Computed values

(0001)-oriented AlN with three-quarters of a monolayer of fluorine atoms, referenced to the topmost aluminum layer, surface Al atom (bonded to 3 N, and to N of the adsorbate; 1.8 Å below the adsorbate-free surface's top heavy atom) beside intact adsorbed NH3, surface coverage 1.00 nm⁻²; r2SCAN ΔSCF on r2SCAN+rVV10 geometries (remark: its lab check passed, but had no case like this; the slab has an unscreened polarization field; the slab's own field lowers the top's lines by roughly 0.55 eV against the substrate's; its calibration, in a metal, may not carry over; a bond of the surface opens); Al 2p3/2 core ionization energy (relative to the vacuum level of the surface with no adsorbate, calibrated using one experimental peak) 80.07 eV
OH-terminated amorphous Al$_{2}$O$_{3}$ (7.2 OH nm⁻²), surface Al atom (bonded to 5 O, and to O of the adsorbate; 3.4 Å below the adsorbate-free surface's top heavy atom) beside reacted OH (turned into H2O (with H from the slab, on Al)), surface coverage 0.90 nm⁻²; PBEsol ΔSCF on r2SCAN+rVV10 geometries (remark: its lab check passed, but had no case like this; one small patch, and a learned potential made the glass; the surface is metastable, as it has a lower form; its calibration, in a metal, may not carry over; other products may be lower); Al 2p3/2 core ionization energy (relative to the vacuum level of the surface with no adsorbate, calibrated using one experimental peak) 78.93 eV